Simulation summary

Within r²SCAN, a Zn atom (bonded to 5 O; 3.48 Å from the defect) at an O vacancy (charge 0; the missing O was bonded to 3 In and 1 Ga; nearest metals In at 1.4 Å, Ga at 2.1 Å, In at 2.3 Å, In at 2.6 Å and Zn at 3.3 Å) in amorphous multicomponent oxide with In, Ga and Zn cations in a mole ratio of 3:2:1 (remark: such values missed their lab check; a learned potential made the glass; it may ionize in a larger cell) is found to have a quadrupole coupling C_Q of ⁶⁷Zn of 18.2 MHz and a field-gradient asymmetry η of 0.40. Within r2SCAN-D4/SMD//B3LYP-D4, the aqueous cleavage of the Si-N bond of Si(NH2)3-NHSiH3 (a cluster model of silicon nitride) by HF with HCl (3 further explicit waters, etchant at 1 mol/L, its parts already together, associative path) (remark: this method missed its lab check) is found to have a Gibbs energy of the third intermediate relative to the separated reactants (adduct, 25 °C) of -151.5 kJ/mol, a Gibbs energy of the fourth transition state relative to the separated reactants (H transfer, 25 °C) of -118.8 kJ/mol, a Gibbs energy of the fourth intermediate relative to the separated reactants (adduct, 25 °C) of -120.2 kJ/mol, a Gibbs energy of the fifth transition state relative to the separated reactants (H transfer, 25 °C) of -119.8 kJ/mol, a Gibbs energy of the fifth intermediate relative to the separated reactants (adduct, 25 °C) of -123.8 kJ/mol and a Gibbs energy of the sixth transition state relative to the separated reactants (Si-N breaks, 25 °C) of -97.2 kJ/mol. Si2H6 adsorbed on Si-terminated tetragonal MoSi2(112) precovered with 12.1 O per nm² (1.24 nm² cell) was studied in optB88-vdW//rev-vdW-DF2 (remark: the same calculation in rev-vdW-DF2 missed its lab check on clean surfaces; the surface itself rearranges; the layer has a lower arrangement that the search missed; may include a further rebuilding of the surface), where its adsorption energy (negative if bound) equals -0.74 eV. Within r²SCAN, the W_Hf–O_i pair in baddeleyite-type hafnia (lowest formation energy configuration for each q) (remark: not checked against measurements) is found to have a lowest principal value of the elastic dipole (positive if it expands the crystal) (charge 0) of -11.1 eV, a middle principal value of the elastic dipole (positive if it expands the crystal) (charge 0) of -5.3 eV and a highest principal value of the elastic dipole (positive if it expands the crystal) (charge 0) of 3.8 eV. COOH on W(110) was studied in rev-vdW-DF2, where its net Bader charge on the adsorbate equals -0.95 e, its work function change on adsorption (one adsorbate per 1.14 nm²) equals -0.06 eV and its highest harmonic wavenumber of the adsorbate equals 3580 cm-1. Within LAK on r2SCAN geometries, an O atom (bonded to 1 In, 1 Ga and 2 Zn; to 2 In and 2 Zn without the defect; 2.44 Å from the defect) at an O vacancy holding two H (charge +2; as one H on metal and a hydroxyl; the missing O was bonded to 2 Ga and 1 Zn; nearest metals Ga at 1.9 Å, Ga at 1.9 Å, Zn at 2.6 Å, In at 3.6 Å and Ga at 3.8 Å) in underdense amorphous InGaZnO4 of density 5.24 g/cm³ (remark: such values missed their lab check; a learned potential made the glass) is found to have a quadrupole coupling C_Q of ¹⁷O of 2.48 MHz. P21/c Hf0.5Zr0.5O2 with 6.25% of the cations replaced by Sc, charge-balanced by O vacancies at 1.56% site concentration (in-plane lattice fixed to the polar phase's (111) plane at -1% biaxial strain, most stable orientation of this phase, one Hf15Zr15Sc2O63 special quasirandom structure) was studied in r2SCAN+rVV10 (remark: not checked against measurements; the monoclinic phase is strongly distorted), where its energy relative to the polar Pca21 film equals 27.3 meV per formula unit. The band of the C-H stretch of CH3 bonded to N (the highest in wavenumber of 3 such; one mode per cell) at the reacting site after the step N-H* + SiMe2(NMe2)2 → N-SiMe(NMe2)2* + CH4 on (0001)-oriented β-Si3N4 with 6.0 NH2 and 6.0 NH surface species per nm² (1.5 nm² surface cell) was studied in rev-vdW-DF2 (remark: such values missed their lab check in r2SCAN+rVV10; the product may have lower forms), where its harmonic wavenumber equals 3049 cm-1. Within r²SCAN, hydrogen interstitial defect in a-In-Ga-O, In/Ga = 3/1 (mean over samples, Fermi level at the conduction band minimum, against ½H2) (remark: a learned potential made the glass; the activation energy is too high, to judge by measurements) is found to have a lowest formation energy plus long-range migration barrier (charge +1) of -0.17 eV. An O atom (bonded to 4 In; 3.57 Å from the defect) at an O vacancy holding one H (charge -1; as H on metal; the missing O was bonded to 3 In and 1 Ga; nearest metals Ga at 1.4 Å, In at 2.0 Å, In at 2.5 Å, In at 3.6 Å and Ga at 3.9 Å) in amorphous multicomponent oxide with In, Ga and Zn cations in a mole ratio of 3:1:1 was studied in r²SCAN (remark: not checked against measurements; a learned potential made the glass; metals trap two of the electrons, and in HSE06 such forms are almost never as stable as charge +1; without the cell's charged background, about 0.2 eV higher per unit of positive charge; with the core hole its sign may differ), where its initial-state O 1s binding-energy shift (relative to its element's mean in the defect-free film) equals -0.07 eV and its initial-state O 1s binding-energy shift (relative to the same atom without the defect) equals -0.09 eV. Within RPBE + defect scattering theory, the point defect Si_i in dizirconium silicide (I4/mcm) (remark: not checked against measurements) is found to have a residual resistivity in the dilute limit (averaged over directions) of 36.0 μΩ cm per at.%. hydrogen interstitial (H_i) in amorphous In2O3 (mean over samples) was studied in r2SCAN + transition-state theory (remark: a learned potential made the glass; the activation energy is too high, to judge by measurements), where its activation energy of the defect's diffusivity (charge +1, 100 to 400 °C) equals 1.29 eV. The point defect Y_Si in quartz (silica) (P3221) (net charge -1 e) was studied in r²SCAN, where its Bader charge of O (mean over 4 atoms 2.1 Å from the defect's centre) equals -1.53 e, its Bader charge of Si (one atom 3.2 Å from the defect's centre) equals 3.21 e, its Bader charge of Si (mean over 3 atoms 3.3 Å from the defect's centre) equals 3.21 e, its Bader charge of O (mean over 2 atoms 3.4 Å from the defect's centre) equals -1.62 e, its Bader charge of O (one atom 3.5 Å from the defect's centre) equals -1.62 e and its Bader charge of O (mean over 3 atoms 3.6 Å from the defect's centre) equals -1.62 e. MoO2Cl2 adsorption on Ge(100)-2×1 with a single H on each atom of every dimer (coverage 0.78 per nm², reacted: its Mo on 1 Ge, 1 of its O on 1 Ge, inserted into a surface bond, and in the surface 1 Ge-Ge bond opened) was studied in r2SCAN+rVV10 (remark: not checked against measurements; other products may be lower), where its reactive adsorption energy from the gas (negative if exothermic) equals -0.50 eV. an adlayer of NH3 on the Si-terminated (111) surface of NiSi2 (supercell area of 1.15 nm²) was studied in rev-vdW-DF2 (remark: not checked against measurements), where its mean adsorption energy per adsorbate (negative if bound) (0.9 per nm²) equals -0.77 eV, its mean adsorption energy per adsorbate (negative if bound) (3.5 per nm²) equals -0.54 eV, its mean adsorption energy per adsorbate (negative if bound) (4.3 per nm²) equals -0.44 eV and its mean adsorption energy per adsorbate (negative if bound) (5.2 per nm²) equals -0.34 eV. The reaction Si-H + HBr → Si-Br + H2 of one molecule with one Si-H bond in hydrogenated amorphous silicon carbonitride (a-SiCN:H, 39 at.% H, Si36N22C28H54 cell) (local environment of one 1.49 Å bond selected for low product-state energy: target Si linked to 1 H and 3 N, outgoing H to 1 Si) was studied in r2SCAN+rVV10 (remark: this method missed its lab check on reaction energies; the glass is a bond-switching model), where its free energy of reaction (each gas at 1 bar, with the by-product removed to the gas, 25 °C) equals -1.16 eV, its free energy of reaction (each gas at 1 bar, with the by-product removed to the gas, 400 °C) equals -1.07 eV and its free energy of reaction (each gas at 1 bar, with the by-product removed to the gas, 900 °C) equals -0.98 eV. the gas-phase reaction ZrBr(NMe2)3 → Zr(NMe2)3 + Br was studied in PBE0-D3(BJ), where its Zr-Br distance to the leaving ligand in the reactant equals 2.574 Å, its total Wiberg-Mayer bond order to the leaving ligand equals 0.79, its relaxed force constant of the bond that breaks equals 151 N/m, its Bader charge on the leaving ligand in the reactant equals -0.70 e and its electronic dissociation energy to unrelaxed fragments equals 494 kJ/mol. Within HSE06 ΔSCF on r2SCAN+rVV10 geometries, a surface O atom (bonded to Ti, and to Ti of the adsorbate; accepting an H bond from O; 0.3 Å below the adsorbate-free surface's top heavy atom) beside the adsorbed product of the step O-H* + O-Ti(NMe2)3* → (O)2Ti(NMe2)2* + HNMe2 (earlier: Ti(NMe2)4 binds at O-H and loses NMe2 as HNMe2) on TiO2(001) (anatase, hydroxylated, terminal OH at 4.7 nm⁻²) (0.78 nm⁻² coverage) (remark: its lab check passed, but had no case like this; the real surface's full reconstruction is left out; the product may have lower forms) is found to have a core-level O 1s binding energy (from the vacuum level of the adsorbate-free surface, calibrated to one measured line) of 535.90 eV and a core-level O 1s binding-energy shift (relative to the substrate's own line) of 0.15 eV. the gas-phase dissociative ionization e⁻ + GaMe(AsH3) → GaMe⁺ + AsH3 + 2 e⁻ was studied in PBE0-D3(BJ)//ωB97X-D3(BJ) (remark: not checked against measurements), where its thermochemical threshold energy at 0 K equals 7.85 eV. Within RPBE on r2SCAN+rVV10 geometries, one Hf atom on free-standing monolayer 1H-MoS2 with O in place of one S of the upper face (remark: the same calculation in r2SCAN+rVV10 missed its lab check; a lower state that displaces an atom of the sheet isn't counted) is found to have a binding energy (at its deepest site, against the free atom, positive if bound) of 3.39 eV and an energy relative to an adatom on the pristine sheet (at its deepest site) of -1.46 eV. Within rev-vdW-DF2, the elementary step C2H5* + O* → CH3CH* + OH* on Ni(111) (remark: not checked against measurements) is found to have a reaction energy (each species adsorbed separately) of -0.05 eV. Within B2GP-PLYP-D3(BJ)//ωB97X-D3(BJ), the gas-phase dissociative ionization e⁻ + PMe2Ph → PMePh + CH3⁺ + 2 e⁻ (remark: not checked against measurements) is found to have a thermochemical threshold energy at 0 K of 12.72 eV. Within LC-ωPBE-D3(BJ)/SMD//B3LYP-D4, the aqueous oxidation of the Ge-Ge bond of Ge(GeH3)(SiH3)(OH)-GeH3 (a cluster model of SiGe) by H2O2 (3 further explicit waters, etchant at 1 mol/L, multistep oxidation) (remark: this method missed its lab check; ωB97M-V's barriers for Ge and SiGe are far above those from measured etch rates) is found to have a Gibbs energy barrier at 25 °C (largest rise from the reactants or any minimum reached first) of 172.0 kJ/mol and a log10 of the Eyring rate per bond in s⁻¹ (25 °C, 1 mol/L of etchant) of -17.3. Within r2SCAN + T-matrix and Boltzmann transport, the point defect Sn_B in c-boron nitride (+1 charge state, 1 × 10²⁰ defects per cm³, excluding phonon scattering by free carriers) (remark: this method missed its lab check on dopants that give free carriers; the defect's scattering is probably a little low) is found to have a mean phonon-defect scattering rate from the force-constant change alone (3 THz) of 0.16 ns⁻¹, a mean phonon-defect scattering rate from the force-constant change alone (4 THz) of 0.54 ns⁻¹, a mean phonon-defect scattering rate from the force-constant change alone (6 THz) of 3.5 ns⁻¹, a mean phonon-defect scattering rate from the force-constant change alone (8 THz) of 16 ns⁻¹, a mean phonon-defect scattering rate from the force-constant change alone (12 THz) of 170 ns⁻¹ and a mean phonon-defect scattering rate from the force-constant change alone (16 THz) of 130 ns⁻¹.